[r2SCAN] Al3FeSi2 [Pbcn], P at infinite dilution (remark: it replaces Si; with a chemical potential of 0.0 eV for the replaced atom): E_sol relative to the pure solute element = -0.30 eV
[r2SCAN] Ti4GeSi7 [I212121], P at infinite dilution (remark: it replaces Ge; with a chemical potential of 0.0 eV for the replaced atom): E_sol relative to the pure solute element = -0.81 eV
[r2SCAN] D023 Pd3Mn [I4/mmm], Si at infinite dilution (remark: it replaces Pd; with a chemical potential of -0.09 eV for the replaced atom): E_sol relative to the pure solute element = -1.58 eV
[r2SCAN] CrNb4S8 [P63/mmc], dilute Ca solute (remark: it replaces Cr; with a chemical potential of -2.48 eV for the replaced atom): E_sol relative to the pure solute element = -3.59 eV
[r2SCAN] CoMnP [Pnma], Cu at infinite dilution (remark: it replaces Co; with a chemical potential of -0.81 eV for the replaced atom): E_sol relative to the pure solute element = 0.43 eV
[r2SCAN] tetragonal HfH2, Cu at infinite dilution (remark: it replaces Hf; with a chemical potential of -0.38 eV for the replaced atom): E_sol relative to the pure solute element = 2.16 eV
[r2SCAN] alpha-Ta2C, dilute O-on-C substitution (remark: with a chemical potential of -2.09 eV for the replaced atom): E_sol relative to the pure solute element = -3.34 eV
[r2SCAN] tetragonal Mo5Si3 [I4/mcm], Ga at infinite dilution (remark: it replaces Si; with a chemical potential of -0.75 eV for the replaced atom): E_sol relative to the pure solute element = -0.06 eV
[r2SCAN] MnHfSb2 [P-3m1], Te at infinite dilution (remark: it replaces Sb; with a chemical potential of -0.52 eV for the replaced atom): E_sol relative to the pure solute element = -0.92 eV
[r2SCAN] cubic Laves phase LaAl2 [Fd-3m], dilute Sb solute (remark: it replaces Al; with a chemical potential of -0.69 eV for the replaced atom): E_sol relative to the pure solute element = -0.98 eV
[r2SCAN] B2 NiMn, Al at infinite dilution (remark: it replaces Mn; with a chemical potential of -0.47 eV for the replaced atom): E_sol relative to the pure solute element = -1.09 eV
[r2SCAN] W2C [P-31m], dilute Al solute (remark: it replaces W; with a chemical potential of 0.0 eV for the replaced atom): E_sol relative to the pure solute element = 0.10 eV
[r2SCAN] Sn2Zr [Fddd], Cu at infinite dilution (remark: it replaces Sn; with a chemical potential of -0.11 eV for the replaced atom): E_sol relative to the pure solute element = 1.14 eV
[r2SCAN] AlTi3C4 [Pm-3m], Co at infinite dilution (remark: it replaces Al; with a chemical potential of -0.39 eV for the replaced atom): E_sol relative to the pure solute element = 0.35 eV
[r2SCAN] pyrochlore iridate Ir2Y2O7, Pt at infinite dilution (remark: it replaces Ir; with a chemical potential of -0.79 eV for the replaced atom): E_sol relative to the pure solute element = -0.51 eV
[r2SCAN] IrMn3Ge [P213], dilute B-on-Ge substitution (remark: with a chemical potential of -0.21 eV for the replaced atom): E_sol relative to the pure solute element = 0.77 eV
[r2SCAN] Ga3Ni2Dy [P6/mmm], Si at infinite dilution (remark: it replaces Ga; with a chemical potential of -0.51 eV for the replaced atom): E_sol relative to the pure solute element = -0.60 eV
[r2SCAN] eta-carbide-type Fe3W3N, Ga at infinite dilution (remark: it replaces Fe; with a chemical potential of 0.0 eV for the replaced atom): E_sol relative to the pure solute element = -0.68 eV
[r2SCAN] Pd2Fe [I4/mmm], Nb at infinite dilution (remark: it replaces Fe; with a chemical potential of -0.19 eV for the replaced atom): E_sol relative to the pure solute element = -0.69 eV
[r2SCAN] 211 MAX phase AlV2C, Fe at infinite dilution (remark: it replaces Al; with a chemical potential of -0.67 eV for the replaced atom): E_sol relative to the pure solute element = 0.43 eV
[r2SCAN] InPt5P [P4/mmm], Cu at infinite dilution (remark: it replaces In; with a chemical potential of -2.02 eV for the replaced atom): E_sol relative to the pure solute element = -0.63 eV
[r2SCAN] Ti3SiN2 [P63/mmc], dilute O-on-N substitution (remark: with a chemical potential of -2.68 eV for the replaced atom): E_sol relative to the pure solute element = -4.05 eV
[r2SCAN] Sn2Mn3 [Pnma], Ir at infinite dilution (remark: it replaces Mn; with a chemical potential of -0.1 eV for the replaced atom): E_sol relative to the pure solute element = -0.89 eV
[r2SCAN] Ni4YAs2 [P42/mnm], Ir at infinite dilution (remark: it replaces Ni; with a chemical potential of 0.0 eV for the replaced atom): E_sol relative to the pure solute element = 0.17 eV
[r2SCAN] Nb3Si2 [P4/mbm], dilute Ti solute (remark: it replaces Nb; with a chemical potential of -1.0 eV for the replaced atom): E_sol relative to the pure solute element = -1.53 eV
[r2SCAN+rVV10] graphite (C) [P63/mmc], dilute Rh solute (remark: it replaces C): E_sol relative to the pure solute element = 5.05 eV, solution energy at the solubility limit = 5.05 eV, solute-induced volume change = 5.3 Å³ per solute atom, binding energy E_b of the most strongly bound adjacent solute–vacancy pair = 6.54 eV
[r2SCAN] SrRuO3 [Pnma], dilute Nb solute (remark: it replaces Ru; with a chemical potential of -1.27 eV for the replaced atom): E_sol relative to the pure solute element = -7.77 eV
[r2SCAN] C14 Fe2W, Al at infinite dilution (remark: it replaces Fe; with a chemical potential of 0.0 eV for the replaced atom): E_sol relative to the pure solute element = -0.95 eV
[r2SCAN] L12 ScAl3 [Pm-3m], dilute Ti solute (remark: it replaces Sc; with a chemical potential of -1.92 eV for the replaced atom): E_sol relative to the pure solute element = -1.61 eV
[r2SCAN] CuAu-I-type PtMn, Ti at infinite dilution (remark: it replaces Mn; with a chemical potential of -1.23 eV for the replaced atom): E_sol relative to the pure solute element = -1.52 eV
[r2SCAN] Cr [Im-3m], dilute Ru solute (remark: it replaces Cr): E_sol relative to the pure solute element = 0.32 eV, solution energy at the solubility limit = 0.32 eV, solute-induced volume change = -0.7 Å³ per solute atom, impurity magnetic moment = 0.2 μ_B
[r2SCAN] Rh3La4 [I-43d], Cu at infinite dilution (remark: it replaces Rh; with a chemical potential of -1.44 eV for the replaced atom): E_sol relative to the pure solute element = -0.16 eV